Si0.5Ge0.5(100)-(2×1), with one H on each dimer atom versus amorphous SiO2 with 4.1 OH per nm², initial uptake of B2H6 with no inhibitor, precursor at 10 Pa / transition-state theory on optB88-vdW//r2SCAN+rVV10 (no better than guessing on published processes) (remark: r2SCAN+rVV10 missed its lab check on sticking probabilities; first steps on ideal surfaces, not a film's selectivity; one patch of a glass that a learned potential made; the slab has a lower form; this approach missed its lab check on selectivity; uptake on H-terminated SiGe may be too low) / log10 of the uptake rate on H-terminated SiGe over that on SiO2 (400 °C) -2.9 / log10 of the uptake rate on H-terminated SiGe over that on SiO2 (500 °C) -2.3 / log10 of the uptake rate on H-terminated SiGe over that on SiO2 (600 °C) -1.9